DFT results

tetragonal AgCuBaSb2(100) surface (space group P4/nmm), top layer AgCuBaSb2, then AgCuBaSb2 by r²SCAN+rVV10 => outward displacement of the outermost Ba atoms relative to the slab centre -0.03 Å, outward displacement of the outermost Cu atoms relative to the slab centre -0.16 Å, outward displacement of the outermost Ag atoms relative to the slab centre -0.30 Å, outward displacement of the outermost Sb atoms relative to the slab centre 0.14 Å
MgZnS2 (space group Pmc21), Nd on Zn's site by r²SCAN with HSE06 band edges (remark: further charges may be stable; 4f levels left out) => trap level E_t − E_v (+/0) 3.41 eV, trap depth E_c − E_t (+/0) 0.47 eV